DFT results

SiGe11 (C222) by r²SCAN -> formation energy 0.00 eV per atom
ordered Ge0.875Si0.125 (P-4m2), under uniaxial strain of -1% in the [100] direction by GGA-PBEsol -> energy relative to the unstrained structure 0.949 meV per atom, uniaxial stress (tension positive) -1.325 GPa
intermetallic Zr2TiV6Mn3 (Immm), under uniaxial strain of +0.5% in the [001] direction by MACE-MPA-0 (machine-learned potential) -> cell volume per atom 14.3 Å³ per atom
Sb3Te3O (P63/m), fixed Sb3Se3O cell by r²SCAN (remark: doubtful) -> near-Fermi-level density of states (DOS, window half-width ≈ 0.4 eV) 0.338 states/eV per atom
Zr3IrCoNiAl3 (P-62c) by r2SCAN+rVV10 (remark: doubtful: it includes the strain energy of another functional's geometry) -> relative energy E_rel (reference: P-6 ordering) 5.186 meV per atom
Ca3Sn2O7 (calcium tin oxide) (I4/mmm), fixed Ca3V2O7 cell by HSE -> theoretical VBM–CBM gap 6.17 eV
ordered Hf0.6Ti0.4SSe (Cm), under biaxial strain of -1% in the (010) plane by r2SCAN+D3(BJ) -> unit-cell edge length a 13.55 Å, b lattice parameter 3.622 Å, unit-cell parameter c 13.66 Å, ρ_calc 5.879 g/cm^3, mean nearest-neighbour distance 2.501 Å, minimum distance from Se to its nearest neighbors 2.491 Å
intermetallic La2Zn5Al3 (P-4m2) by r²SCAN (remark: doubtful) -> near-Fermi-level density of states (DOS, window half-width ≈ 0.2 eV) 0.366 states/eV per atom
intermetallic Pt7In3 (C2/m), under uniaxial strain of -1.6% in the [010] direction by SevenNet-0 (machine-learned potential) -> energy relative to the unstrained structure 0.760 meV per atom, uniaxial stress (tension positive) -0.882 GPa
YScIn2N4 (R3m) by GGA-PBEsol -> cell volume per atom 12.6 Å³ per atom
intermetallic Ag8Ni (I4/mmm) by r²SCAN -> near-Fermi-level density of states (DOS, window half-width ≈ 0.2 eV) 0.316 states/eV per atom, shear modulus (VRH average) 33.08 GPa, VRH Young's modulus 90.33 GPa, elastic constant C11 160.4 GPa, elastic constant C12 70.78 GPa, elastic constant C13 102.2 GPa
intermetallic Mg2Pt9Au (P4/mmm) by r²SCAN -> incompressibility 217 GPa
10H-ZnS (P63mc) by HSE -> theoretical VBM–CBM gap 3.42 eV; vs lab value: ZnS (phase not stated): band gap 3.6 eV (bulk)
BeCu2ZrS4 (P1) by PET-MAD-S 1.6 (machine-learned potential) -> formation energy -1.05 eV per atom
intermetallic TaTiRu2 (Pmma) by r²SCAN -> unit-cell edge length a 4.418 Å, b lattice parameter 4.409 Å, unit-cell parameter c 6.319 Å, ρ_calc 11.62 g/cm^3, mean nearest-neighbour distance 2.586 Å, minimum distance from Ta to its nearest neighbors 2.594 Å
GdC2 (gadolinium carbide) (C2/c) by HSE12s -> near-Fermi-level density of states (DOS, window half-width ≈ 0.2 eV) 0.235 states/eV per atom, spin polarisation near the Fermi level -1.06 %, largest atomic spin magnetic moment 7.008 Bohr magnetons